DFT results

## MgLuNO [Pmma]
PBEsol results
remark: doubtful
εs: 30.8

## BaZnBO3F [P-6]
r²SCAN results
εs: 9.8